rev-vdW-DF2 run on a bilayer of HfSSe (Se-Hf-S from the bottom) on GaSe midway between AbbA BaC and AbbA CbA stacking, sites lettered from the bottom, anions in capitals, strained to a common lattice (remark: not checked against measurements; sensitive to the choice of valence shells) finished: E − E(AbbA BaC) = 6.93 meV per unit cell, spacing of the atomic planes bounding the van der Waals gap = 3.259 angstrom